Computed values

crystal & case & functional & remark & result \\
\hline
bare Pnma-NiSi(010) (shortest cell edge along b) & surface Si atom (bonded to 4 Ni and Si, and to N of the adsorbate; level with the adsorbate-free surface's top heavy atom) beside intact adsorbed SiH3(NMe2), coverage 0.89 per nm² & RPBE ΔSCF on r²SCAN+rVV10 geometries & its lab check passed, but had no case like this; the thin slab distorts; the surface is metastable, as it has a lower form & binding energy of the Si 2p3/2 photoemission line (zero at the Fermi level, calibrated using one measured line) 100.24 eV; Si 2p3/2 chemical shift referenced to the substrate's own Si 2p3/2 line 0.57 eV \\
bare (0001)-oriented β-Si3N4 surface & surface Si atom (bonded to 3 N, and to O of the adsorbate; 0.2 Å below the adsorbate-free surface's top heavy atom; one of 2 alike) beside reacted hexafluoroacetylacetone (enol) (split into C5HF6O2 (on N and Si) and H (on N)), coverage 0.67 per nm² & HSE06 ΔSCF on r²SCAN+rVV10 geometries & its lab check passed, but had no case like this; the surface is metastable, as it has a lower form; other products may be lower & BE(Si 2p3/2) relative to E_vac of the surface prior to adsorption (single-line experimental calibration) 107.66 eV; Si 2p3/2 chemical shift referenced to the substrate's own Si 2p3/2 line 0.85 eV \\
bare C54-TiSi2(001) & surface Si atom (bonded to 2 Si and 4 Ti, and to Si of the adsorbate; 0.1 Å above the adsorbate-free surface's top heavy atom; one of 2 alike) beside reacted SiH3Cl (split into SiH3 (on Si and Ti) and Cl (on Ti)), coverage 0.64 per nm² & RPBE ΔSCF on r²SCAN+rVV10 geometries & its lab check passed, but had no case like this; the thin slab distorts; the surface is metastable, as it has a lower form; other products may be lower & binding energy of the Si 2p3/2 photoemission line (zero at the Fermi level, calibrated using one measured line) 99.24 eV; Si 2p3/2 chemical shift referenced to the substrate's own Si 2p3/2 line 0.16 eV \\
Si(100)-(2×1) with the dangling bond of every dimer atom saturated by one H & surface Si atom (bonded to 3 Si, and to Sb of the adsorbate; level with the adsorbate-free surface's top heavy atom) beside the adsorbed product of the step Si-H* + SbCl3 → Si-SbCl2* + HCl, coverage 0.85 per nm² & HSE06 ΔSCF on r²SCAN+rVV10 geometries & its lab check passed, but had no case like this; the product may have lower forms; less sure, as electrons probably drifted into a level that the hole pulls down & BE(Si 2p3/2) relative to E_vac of the surface prior to adsorption (single-line experimental calibration) 104.18 eV; Si 2p3/2 chemical shift referenced to the substrate's own Si 2p3/2 line 0.27 eV \\
Cl:Si0.5Ge0.5(100)-(2×1) with both atoms of every dimer singly Cl-terminated & surface Si atom (bonded to Cl and 2 Ge, and to O of the adsorbate; 1.7 Å below the adsorbate-free surface's top heavy atom) beside reacted N2O (split into N2 (with no bond to the surface) and O (on Si)), coverage 0.82 per nm² & r²SCAN ΔSCF on r²SCAN+rVV10 geometries & one random arrangement of the alloy; other products may be lower & BE(Si 2p3/2) relative to E_vac of the surface prior to adsorption (single-line experimental calibration) 106.89 eV; Si 2p3/2 chemical shift referenced to the substrate's own Si 2p3/2 line 1.58 eV; Si 2p3/2 initial-state shift vs. the substrate line 0.99 eV; screening component of the substrate-referenced silicon 2p3/2 binding-energy shift 0.59 eV \\
bare CoSi2(111), ending in a Si-Co-Si trilayer & surface Si atom (bonded to 3 Co and 2 Si, and to O of the adsorbate; 0.1 Å below the adsorbate-free surface's top heavy atom; one of 2 alike) beside intact adsorbed RuO4, coverage 0.91 per nm² & PBEsol ΔSCF on r²SCAN+rVV10 geometries & its lab check passed, but had no case like this; partly dissociated, with a bond stretched by over 18%; may be in another magnetic state; at best metastable, as a reacted form is lower; a bond of the surface opens & binding energy of the Si 2p3/2 photoemission line (zero at the Fermi level, calibrated using one measured line) 99.77 eV; Si 2p3/2 chemical shift referenced to the substrate's own Si 2p3/2 line 0.19 eV \\
hydroxylated monoclinic ZrO2(-111), with 4.5 bridging OH per nm² & Si atom (bonded to H and 3 Cl, and to 2 O of the surface) of intact adsorbed SiHCl3, coverage 0.75 per nm² & PBEsol ΔSCF on r²SCAN+rVV10 geometries & its lab check passed, but had no case like this; at best metastable, as a reacted form is lower; a bond of the surface opens & BE(Si 2p3/2) relative to E_vac of the surface prior to adsorption (single-line experimental calibration) 106.65 eV \\
bare Cu(111) & Si atom (bonded to 2 H and 2 N, and to 2 Cu of the surface) of intact adsorbed SiH2(NEt2)2, coverage 0.67 per nm² & RPBE ΔSCF on r²SCAN+rVV10 geometries & its lab check passed, but had no case like this & binding energy of the Si 2p3/2 photoemission line (zero at the Fermi level, calibrated using one measured line) 100.74 eV \\
α-cristobalite SiO2 (101) with a trimethylsiloxy grafting density of 2.4 nm⁻² and a surface OH density of 2.4 nm⁻² & surface Si atom (bonded to O and 2 C, and to Si of the adsorbate; 1.4 Å below the adsorbate-free surface's top heavy atom) beside reacted SiF2 (turned into CH3F2Si (with CH3 from the slab, on Si)), coverage 0.61 per nm² & HSE06 ΔSCF on r²SCAN+rVV10 geometries & its lab check passed, but had no case like this; one of several forms of this termination; other products may be lower & BE(Si 2p3/2) relative to E_vac of the surface prior to adsorption (single-line experimental calibration) 105.84 eV; Si 2p3/2 chemical shift referenced to the substrate's own Si 2p3/2 line -2.02 eV \\
Ge(100)(2×1) with 0.5 ML SH and 0.5 ML H paired on each dimer, with SH confined to one side of the row & Si atom (in SiH3; bonded to 3 H, and to S of the surface) of the adsorbed product of the step S-H* + SiH3(NiPr2) → S-SiH3* + HNiPr2, coverage 0.78 per nm² & r²SCAN ΔSCF on r²SCAN+rVV10 geometries & its lab check passed, but had no case like this; the product may have lower forms & BE(Si 2p3/2) relative to E_vac of the surface prior to adsorption (single-line experimental calibration) 105.73 eV \\
F-terminated m-HfO2(-111) (18.3 F nm⁻²) & Si atom (bonded to H and 3 C) of intact adsorbed SiHMe3, coverage 0.76 per nm² & HSE06 ΔSCF on r²SCAN+rVV10 geometries & its lab check passed, but had no case like this; the surface is metastable, as it has a lower form; a bond of the surface opens & BE(Si 2p3/2) relative to E_vac of the surface prior to adsorption (single-line experimental calibration) 106.47 eV \\
O-precovered Ru(0001) (0.25 ML, hcp sites, 2×2) & Si atom (in CH3ClSi; bonded to C and Cl, and to O and Ru of the surface) of reacted SiMeCl3 (split into CH3ClSi (on O and Ru) and 2 × Cl (on Ru)), coverage 0.99 per nm² & r²SCAN ΔSCF on r²SCAN+rVV10 geometries & its lab check passed, but had no case like this; other products may be lower & binding energy of the Si 2p3/2 photoemission line (zero at the Fermi level, calibrated using one measured line) 100.28 eV \\
Ir(111) (clean surface) & Si atom (bonded to O and 3 C) of intact adsorbed SiMe3(OH), coverage 0.98 per nm² & r²SCAN ΔSCF on r²SCAN+rVV10 geometries & its lab check passed, but had no case like this & binding energy of the Si 2p3/2 photoemission line (zero at the Fermi level, calibrated using one measured line) 100.92 eV \\